Simulation summary

Q: What does r2SCAN ΔSCF on r2SCAN+rVV10 geometries give for a surface Ga atom (bonded to 3 O, and to Cl of the adsorbate; 1.1 Å below the adsorbate-free surface's top heavy atom) beside reacted MoO2Cl2 (split into ClMoO2 (on O) and Cl (on Ga)) on amorphous InGaZnO4 bearing 6.9 OH groups per square nanometer (0.86 nm⁻² coverage) (remark: its lab check passed, but had no case like this; one small patch, and a learned potential made the glass; the surface is metastable, as it has a lower form; its calibration, in a metal, may not carry over; other products may be lower)?
A: The Ga 2p3/2 core-level binding energy (CLBE, from the surface's pre-adsorption vacuum level, aligned to one measured peak) is 1122.53 eV.

Task: estimate the PBEsol ΔSCF on r2SCAN+rVV10 geometries result for a surface Ga atom (bonded to 3 As, and to C of the adsorbate; 0.1 Å below the adsorbate-free surface's top heavy atom) beside reacted ZnEt2 (split into C2H5Zn (on As) and C2H5 (on Ga)) on bare (110) face of GaAs (0.74 nm⁻² coverage) (remark: its lab check passed, but had no case like this; its calibration, in a metal, may not carry over; other products may be lower).
Answer: Ga 2p3/2 core-level binding energy (CLBE, from the surface's pre-adsorption vacuum level, aligned to one measured peak) 1121.34 eV